DFT results

HSE06 gives ordered Al$_{0.2}$Sc$_{0.8}$N (100) (I4/m) (13.9 Å thick layer) a theoretical E$_{g}$^dir of 1.866 eV. HSEsol gives the (11-20) surface of HgZnSeTe (R3m) (6.5 Å film) a valence band maximum below the vacuum level of 5.90 eV. PBEsol predicts that In$_{2}$NP (11-20) (P3m1) (7.6 Å thick layer) has a valence band maximum below the vacuum level of 5.27 eV. PET-OMAD-S (machine-learned potential) gives Hf substituting for Ta in TiTaSi2 (P-6m2) (1 in 9) a substitution energy E$_{sub}$ of -0.06 eV.